formula; symmetry; system; method; remark; result
trigonal MoWS3Se; P3m1; (0001) biaxial strain, ε = -0.8%; GFN1-xTB (tight binding); doubtful: it relaxed to a cell whose proportions differ from the given one's by over 8%; "energy relative to the unstrained cell 1.463 meV/atom; mean in-plane stress, positive in tension -1.663 GPa"
trigonal PdNa2C2; P-3m1; (0001) biaxial strain, ε = -2%; PET-OMat-S (machine-learned potential); -; "energy relative to the unstrained cell 3.444 meV/atom; mean in-plane stress, positive in tension -1.512 GPa"
monoclinic ordered Sn0.25Si0.75O2; C2; (001) biaxial strain, ε = -1%; rigid-ion Morse (force field); -; "energy relative to the unstrained cell 0.325 meV/atom; mean in-plane stress, positive in tension -0.361 GPa"
trigonal ordered Mg0.5Zn0.5O; P3m1; +2% uniaxial strain parallel to [0001]; DFT-PBEsol; -; "energy relative to the unstrained cell 1.510 meV/atom; uniaxial stress, positive in tension 2.395 GPa"
ordered In0.5Ga0.5Se; -; free-standing 2D crystal, under an in-plane biaxial strain of +0.75%; MACE-MPA-0 (machine-learned potential); -; "energy relative to the unstrained cell 0.916 meV/atom; mean in-plane stress, positive in tension 0.565 N/m"
trigonal ZnCdSSe; P3m1; (0001) biaxial strain, ε = +0.75%; PET-MAD-S 1.6 (machine-learned potential); -; "energy relative to the unstrained cell 0.835 meV/atom; mean in-plane stress, positive in tension 0.747 GPa"
orthorhombic Ti2ZrBa3O9; Cmmm; -0.8% uniaxial strain parallel to [100]; PET-OMAD-S (machine-learned potential); -; "energy relative to the unstrained cell 0.695 meV/atom; uniaxial stress, positive in tension -2.110 GPa"
Pb2SnS2Se; Imm2; +3% biaxial strain in the (001) plane, other dimensions held; DFT-PBEsol; -; "energy relative to the unstrained cell 17.44 meV/atom; mean in-plane stress, positive in tension 3.443 GPa"